When silicon-V (started as P6/mmm) is calculated with HSE12, the calculated E_g is 0.00 eV. Measurements on Si (diamond structure, Fd-3m) find a band gap of 1.1 eV (0 K).
When C₃H₆N₈ (No. 2) (at 0.5 GPa) is calculated with HSEsol, the calculated E_g is 5.18 eV.
When ZrIr₃Ga₂ (No. 123) (at 5 GPa) is calculated with HSE06, the calculated E_g is 0.00 eV.
We ran LDA on TiFe₂Zn (No. 123) and found that its calculated E_g is 0.00 eV.
We ran HSE06 on Ba3SnF2 (Cmcm) (at 1 GPa) and found that its calculated E_g is 1.29 eV.
When ordered Sr₀.₅Ca₀.₅PdSn₂Si (No. 5) (on the lattice of SrCaPd2Ga4Si2) is calculated with HSE06, the calculated E_g is 0.00 eV.
When Mg₂SnSe₄ (No. 36) is calculated with HSE06, the calculated E_g is 0.79 eV.
We ran rVV10 on C₅H₆N₂Se₄ (No. 2) (at 6 GPa) and found that its calculated E_g is 0.00 eV.